r²SCAN+U predicts that the (101) surface plane of MgFeCrO4 in Imma (terminated by half a plane of Fe, with Mg beneath) has an outer atoms move out from slab middle (Fe) of -0.19 Å.